Calculated properties

formula	symmetry	theory	D(E_F) [per eV per atom]
Ti4Ru3Rh	Pmmm	r2SCAN meta-GGA	0.37
Hf4BN3	Pm-3m	r2SCAN meta-GGA	0.26
tetragonal Au3Mg	I4/mmm	r2SCAN meta-GGA	0.24
ScCoCu	Imma	r2SCAN meta-GGA	0.48
orthorhombic Al9Ru2Y3	Immm	r2SCAN meta-GGA	0.45
orthorhombic Ge2Mg2Ni3	Pmma	r2SCAN meta-GGA	0.41
orthorhombic Co2N (dicobalt nitride)	Pbcn	r2SCAN meta-GGA	0.75
monoclinic CuPd2Sr6	C2/m	r2SCAN+rVV10	0.55
hexagonal Mg14ZnZr	P-6m2	r2SCAN meta-GGA	0.43
rhombohedral Ag3Mn3S8Ti	R-3m	r2SCAN meta-GGA	0.22
hexagonal CuMgSn	P-62m	r2SCAN meta-GGA	0.28
SrCuMnS3	P21/m	r2SCAN meta-GGA	0.40
ZrTi2Cu	P4/mmm	r2SCAN meta-GGA	0.85
trigonal Ag4CuGa7	P-3m1	r2SCAN meta-GGA	0.27
PdAl5	I4/mcm	r2SCAN meta-GGA	0.20
Zr6In2N	Fm-3m	r2SCAN meta-GGA	0.91